compound; symmetry; case; theory; remark; surface formation energy [J/m²]
Ag2PAs2Br; Pmn2_1; (100)-oriented surface, 5.6 Å thick film; PET-OMat-S (machine-learned potential); doubtful: the cells may differ in a second way, such as a distortion that only some of them made, so their differences needn't come from the stated change; 0.10
chromium(II) fluoride (CrF2); P2_1/c; (010)-oriented surface, 6.9 Å thick film; DFT-PBEsol; -; 0.89
Y2CoAgSb2; R3m; (11-20)-oriented surface, 9.1 Å thick film; WC; doubtful: it includes the strain energy of another functional's geometry; 1.29
CdSnS3; R-3; (11-20)-oriented surface, 13.2 Å thick film; DFT-PBE; -; 0.31